Computed values

r2SCAN+rVV10 gives the etch step Br2(g) → Br (held as an anion, near the surface but with no covalent bond to it) + Br (on the site's own Ge and its neighbour Ge), with the surface's Ge-Ge parted (the first reaction of Br2 near the Ge-Ge back bond of (*Ge)(*GeH)2GeBr) on Ge(110), with one H on each top Ge atom (1.36 nm² cell) (remark: this method missed its lab check on barriers; a lower path may exist; another bond may react more easily) an activation barrier (from the adsorbed state) of 0.77 eV, a transition-state energy (relative to the separated reactants) of 0.38 eV, a reverse barrier of 0.21 eV and an overall barrier (largest rise from any state to a later one) of 0.77 eV.
r2SCAN+rVV10 gives an isolated slab with 8 metal-atom layers built from bulk P42/nmc ZrO2 in the (112) orientation (indexing cell: 3.6 × 3.6 × 5.2 Å, adsorbates: none) (remark: this method missed its lab check; it may have no barrier to the lower form; only metastable) a change from the bulk in the spacing between cation layers 1 and 2 (counted from the surface, mean of both faces) of -16.1 %, a change from the bulk in the spacing between cation layers 2 and 3 (counted from the surface, mean of both faces) of 9.8 %, a change from the bulk in the spacing between cation layers 3 and 4 (counted from the surface, mean of both faces) of -1.1 % and a change from the bulk in the spacing between cation layers 4 and 5 (counted from the surface, mean of both faces) of 0.2 %.
PBEsol ΔSCF on r2SCAN+rVV10 geometries predicts that a B atom (bonded to 3 Cl, and to O of the surface) of intact adsorbed BCl3 on aminated m-HfO2(001) with 3.8 bridging NH2/nm² and 3.8 bridging OH/nm² (adsorbed at a surface density of 0.95 × 10¹⁴ per cm²) (remark: its lab check passed, but had no case like this; the surface is metastable, as it has a lower form) has a core-level B 1s binding energy (from the vacuum level of the adsorbate-free surface, calibrated to one measured line) of 197.30 eV.
DFT (PBEsol) predicts that Ar at the bcc Mo Σ19 (116)[1-10] symmetric tilt boundary (areal solute density 1/0.61 nm⁻²) (remark: only its sign in r2SCAN was checked against measurements) has a Rice-Wang change in the work of separation per solute atom (negative if embrittling) (solute left where the cleavage finds it) of -4.00 eV.
r2SCAN meta-GGA gives trigonal Pd2Al3 (space group P-3m1) (D5₁₃ structure, (0001)[-12-10] shear, all other stress components relaxed) (remark: the indices depend on the axes' setting, which may be turned 180° about c from the usual one) a strain energy (at 1.4% shear strain) of 0.7 meV/atom, a strain energy (at 3.5% shear strain) of 4.4 meV/atom, a strain energy (at 7% shear strain) of 17.4 meV/atom, a strain energy (at 10.5% shear strain) of 38.6 meV/atom, a strain energy (at 14% shear strain) of 67.3 meV/atom and a strain energy (at 17.5% shear strain) of 101.6 meV/atom.
rev-vdW-DF2 predicts that the band of the bend of CH bonded to two C and Ru (mixed with the C-C stretch of CH bonded to two C and Ru; the 3rd highest in wavenumber of 6 such; 2 modes per cell) at the reacting site after the step O-H* + RuCpEt(CO)2 → O-Ru(C5H5)(CO)2* + C2H6 on (101) surface of α-cristobalite SiO2 with 4.9 Q³ silanols/nm² (simulation cell of 1.6 nm²) (remark: not checked against measurements; the product may have lower forms) has an infrared intensity (per cell, field normal to the surface) of 0.5 km/mol.
r2SCAN+rVV10 gives the reaction W-O + HBr → W-Br + H-O of one molecule with one W-O bond in WO3 in the amorphous state (for one 2.02 Å W–O bond chosen for its low-energy transition state, attacked W coordinated by 5 O, leaving O by 2 W, W–O–W angle 145°) (remark: a learned potential made the glass; other bonds change too; its cells are open ones, with large voids; the molecule splits at another bond first; the attacked bond doesn't fully break) a zero-point correction to the reaction energy (from the free gas and the empty glass) of 0.15 eV.
HSE06-D3(BJ)//r2SCAN+rVV10 predicts that the reaction Hf(NMe2)4 → Hf(NMe2)3* + NMe2* (dissociative adsorption) on bare wurtzite ZnO(10-10) (1.34 nm² cell) (remark: r2SCAN+rVV10 missed its lab check on barriers; a higher saddle may lie on the way; crowded by its periodic images; the saddle covers only a later part of the step; the saddle covers only part of the step) has a reverse barrier of 0.11 eV.
HSE06 on r2SCAN geometries gives AlSb (F-43m) with a substitutional cadmium concentration of 1.1×10²¹ cm⁻³ (6.25% of the aluminum sublattice) (neutral dopant repeated periodically, cell clamped at the dopant-free r2SCAN+rVV10 lattice, SO coupling ignored) (remark: not checked against measurements) a shift of the valence band edge on doping (aligned at the host's cores) of 0.168 eV, a spectral weight kept by the valence band edge of 91 %, a share of the valence band edge on Cd of 3.2 %, a shift of the conduction band edge on doping (aligned at the host's cores) of 0.082 eV, a spectral weight kept by the conduction band edge of 97 % and a share of the conduction band edge on Cd of 2.3 %.
HSE06+D3(BJ) gives W at the Hf site near the interface of a-HfO2 on ML WS2 (at a depth of 2.8 Å in amorphous HfO2 from interface 1, 6-fold coordinated by O) (remark: one site in one model) a net spin moment (charge state +1) of 1 μB, a length of the W atom's shortest bond, to O (charge state +1) of 1.770 Å, an intrinsic atomic orbital (IAO) charge of the W atom (charge state +1) of 1.79 e and a largest Hirshfeld spin of one atom, on W (charge state +1) of 0.74 μB.
rev-vdW-DF2 predicts that Ta_Ti defect at a depth of 4.5 Å in Si-terminated C49-TiSi2(021) (lattice parameters a < c < b) (remark: this method missed its lab check on pure metals; the real surface would probably be partly covered by its own adatoms) has a substitution energy (Ta taken from solid Ta, Ti returned to solid Ti) of 0.61 eV.
RPBE at r2SCAN's lattice predicts that C on O's site next to Ge on Al's site in alpha-Al2O3 (space group R-3c) (charge 0, C1 symmetry) has a bond length C-Ge (at the defect) of 1.827 Å.
HSE06 on r2SCAN+rVV10 geometries predicts that Sc-doped antipolar orthorhombic Pbca HfO2 with 12.5% Sc on the cation sites and 3.12% charge-compensating O vacancies on the O sites (in-plane lattice fixed to the polar phase's (111) plane at 0% biaxial strain, most stable orientation of this phase, one Hf28Sc4O62 special quasirandom structure) (remark: not checked against measurements) has a theoretical band gap (counting any defect levels) of 5.36 eV.
optB88-vdW//rev-vdW-DF2 predicts that the reaction Rh(Me-amd)(CO)2* → Rh(CO)2* + Me-amd* on Rh(111) precovered with 5.7 NH per nm² (1.57 nm² cell, Me-amd: N,N'-dimethylacetamidinate) (remark: the same calculation in rev-vdW-DF2 missed its lab check on clean surfaces' barriers; the barrier may be too high, as the path starts above the reactants' lowest state) has an activation barrier from the adsorbed reactant of 0.46 eV and an energy of the transition state relative to the gas-phase reactant of -1.94 eV.
r2SCAN meta-GGA predicts that a free-standing (100) slab, 1.07 nm thick, of cubic copper (space group Fm-3m) (slab of 6 atomic layers, ordered N adlayer (7.8 atoms/nm²) on the top surface, 300 K, transport along [011], projected onto atomic spheres) (remark: the adsorbed layer is unstable against desorbing as molecules) has a share of the ballistic conductance (layer 6 from the top) of 16.9 %.
HSE06 ΔSCF on r2SCAN geometries predicts that an In atom (neighbours O at 1.99, 2.05 and 2.19 Å; H at 1.76 Å; nearest metal In at 3.21 Å; 1.76 Å from the defect) at an O vacancy holding one H (charge +1; as H on metal; the missing O was bonded to 3 In and 1 Ga; nearest metals In at 2.5 Å, In at 2.5 Å, In at 2.7 Å, Ga at 2.7 Å and In at 3.0 Å) in amorphous In-Ga mixed oxide with a molar In-to-Ga ratio of 1:1 (remark: not checked against measurements; a learned potential made the glass; includes a lasting rearrangement of the glass; without the cell's charged background, about 0.2 eV higher per unit of positive charge) has a core-level In 3d binding-energy shift (relative to its element's mean in the defect-free film) of 0.40 eV.
r2SCAN-D4/SMD//B3LYP-D4 gives the aqueous cleavage of the Si-O bond of Si(OH)2F-OSi(OH)3 (a cluster model of SiO2) by water (4 further explicit waters, in pure water, associative path) (remark: this method missed its lab check) a Gibbs energy of the reactant complex relative to the separated reactants (25 °C) of -6.4 kJ/mol, a Gibbs energy of the first transition state relative to the separated reactants (Si-O forms, 25 °C) of 28.4 kJ/mol, a Gibbs energy of the first intermediate relative to the separated reactants (adduct, 25 °C) of 24.4 kJ/mol, a Gibbs energy of the second transition state relative to the separated reactants (H transfer, 25 °C) of 29.8 kJ/mol, a Gibbs energy of the second intermediate relative to the separated reactants (adduct, 25 °C) of 29.4 kJ/mol and a Gibbs energy of the third transition state relative to the separated reactants (H transfer, 25 °C) of 37.0 kJ/mol.
PBEsol ΔSCF on r2SCAN geometries gives In on Sn's site next to Y on Sn's site in α-SnO (space group P4/nmm) (charge 0, atom: Y with 4 O at 2.21 to 2.22 Å, part of the defect) (remark: such values missed their lab check, which had only other elements; less sure, as charge may have moved towards the hole) a core-level Y 3d binding-energy shift (relative to Y on Sn's site at charge +1) of -0.27 eV.
LAK on r2SCAN geometries gives an O atom (bonded to 4 In; 2.90 Å from the defect) at interstitial H (charge -1; as a hydroxyl; nearest metals In at 2.5 Å, In at 2.6 Å, In at 2.8 Å, In at 2.9 Å and In at 3.0 Å) in In2O3 in the amorphous state (remark: such values missed their lab check; a learned potential made the glass; it may ionize in a larger cell; metals trap two of the electrons, and in HSE06 such forms are almost never as stable as charge +1; includes a lasting rearrangement of the glass; the sign means little, as η is near 1) a quadrupole coupling C_Q of ¹⁷O of -1.88 MHz.
HSE06 hybrid DFT predicts that Ar in an interstitial position (Ar(i)) in rhombohedral Bi3SbTe6 (space group R-3m) (ordered alloy) (remark: a lower state may be missing; the carriers may be the host's own; a charge may not be stable; the guest may have taken a host atom's site; a further charge may be stable; this method missed its lab check) has a highest stable charge of 4 e.
LAK on r2SCAN geometries gives an O atom (bonded to 1 Ga and 2 Zn; 3.26 Å from the defect) at an O vacancy (charge +2; the missing O was bonded to 1 Ga and 3 Zn; nearest metals Ga at 2.0 Å, Zn at 2.1 Å, Zn at 2.6 Å, Zn at 2.7 Å and Ga at 3.2 Å) in amorphous Ga-Zn oxide (Ga:Zn = 1:5) (remark: such values missed their lab check; a learned potential made the glass) a quadrupole coupling C_Q of ¹⁷O of 5.53 MHz.
DD-r2SCAN gives interstitial O (O(i)) in ordered Hf0.5Zr0.5O2 (space group Pc) (net magnetization 1 μB (q = +1), 0 μB (q = 0)) (remark: one charge is never the lowest (negative U)) a mass-weighted displacement ΔQ between the charge states (+1/0) of 2.71 amu^½ Å and a largest displacement of an atom between the charge states (+1/0) of 0.21 Å.
RPBE//rev-vdW-DF2 predicts that the reaction AlH3(N(CH3)3)* → AlH2(N(CH3)3)* + H* on Al/Ir-terminated IrAl(110) precovered with 15.6 Ir per nm² (A = 1.02 nm²) has an energy of the transition state relative to the gas-phase reactant of -2.86 eV.
DD-PBE0 on HSE06 geometries predicts that the Ga-vacancy pair (GaAs–VAs) in zinc blende gallium monoarsenide (charge 0, spin 1/2, about C1 symmetry, nucleus: As with 4 Ga at 2.45 to 2.50 Å, 4.12 Å from the atom with the most spin) (remark: the isotropic part lacks core polarization) has an isotropic ⁷⁵As hyperfine coupling a of 54.4 MHz and an axial ⁷⁵As hyperfine coupling b (A∥ = a + 2b) of 22.1 MHz.
r2SCAN meta-GGA gives Nb segregated to the coincidence interface between Ru(0001) and Ta-terminated TaN(0001) in the WC structure (substitutional at the most loosely packed Ru site, 1.01 nm² per solute, 16:13 supercell matching, rotation 13.9°, in-plane strain in TaN of 2.2% and 2.2%) (remark: not checked against measurements; an idealized interface, with no sites tried inside the TaN) a segregation energy from a substitutional site in bulk Ru (negative if bound) of 0.15 eV.
r2SCAN meta-GGA gives a Zn atom (bonded to 4 O; to 5 O without the defect; 2.21 Å from the defect) at an O vacancy holding one H (charge +1; as H on metal; the missing O was bonded to 1 In, 1 Ga and 1 Zn; nearest metals Ga at 1.9 Å, In at 2.2 Å, Zn at 2.2 Å, Ga at 3.4 Å and Ga at 3.6 Å) in amorphous In-Ga-Zn oxide (In:Ga:Zn = 1:4:1) (remark: such values missed their lab check; a learned potential made the glass) a quadrupole coupling C_Q of ⁶⁷Zn of -9.6 MHz and a field-gradient asymmetry η of 0.30.
r2SCAN meta-GGA gives Tm-substituted polar orthorhombic Hf0.5Zr0.5O2 with Tm on 12.5% of cation sites and 3.12% of the O sites vacant to compensate it (stress-free, one Hf14Zr14Tm4O62 SQS, monodomain, 1 = long axis, 3 = polarization direction with fluorite as the nonpolar reference) (remark: not checked against measurements; functionals disagree widely) a piezoelectric constant d33 of -0.5 pm/V and a piezoelectric constant d33,f of a clamped film (along c) of -1.18 pm/V.
rev-vdW-DF2 predicts that the formation of Ru(CO)4* and CO* from Ru(CO)5* on the (0001) facet of Ru already carrying 7.5 CO* per nm² (A = 1.59 nm²) (remark: the saddle has no imaginary mode on a rigid slab) has a Ru-O distance in the transition state (breaking bond) of 3.20 Å, a net Bader charge on the adsorbate in the transition state of -0.65 e and a zero-point correction to the forward barrier of 0.00 eV.
r2SCAN with HSE06 band edges predicts that Co in an interstitial position (Co(i)) in tetragonal zirconium(IV) silicate (space group I4_1/amd) (remark: a lower state may be missing; less sure for a partly filled d or f shell; the carriers may be the host's own; a charge may not be stable; the host's gap may be too narrow) has a transition level above valence band (-1/-3) of 6.13 eV and a transition level below conduction band (-1/-3) of 0.32 eV.
LAK on r2SCAN geometries gives an O atom (bonded to 4 In; 3.97 Å from the defect) at interstitial H (charge -1; as H on metal; nearest metals In at 1.8 Å, In at 2.6 Å, In at 2.9 Å, In at 3.0 Å and In at 3.1 Å) in amorphous 10:1:1 indium-gallium-zinc oxide (remark: such values missed their lab check; a learned potential made the glass; the structure isn't a minimum in HSE06; usually not the lowest form at this charge) a quadrupole coupling C_Q of ¹⁷O of -1.46 MHz.
HSE06 on r2SCAN geometries gives an O atom (bonded to 1 In and 3 Zn at 1.96 to 2.30 Å) in amorphous In-Zn oxide (In:Zn = 1:3) (defect-free, quenched sample 5) (remark: such values missed their lab check; a learned potential made the glass) a quadrupole coupling C_Q of ¹⁷O of 2.58 MHz.
detailed balance with unit sticking on r2SCAN+rVV10//rev-vdW-DF2 predicts that Al(N(CH3)2)2(acac) adsorbed on Al-terminated Ni2Al3(10-11) (acac: acetylacetonate) (remark: the same calculation in rev-vdW-DF2 missed its lab check on binding energies) has a log10 of the desorption rate constant in s⁻¹ (200 °C) of -18.7, a log10 of the desorption rate constant in s⁻¹ (300 °C) of -11.7 and a log10 of the desorption rate constant in s⁻¹ (400 °C) of -6.7.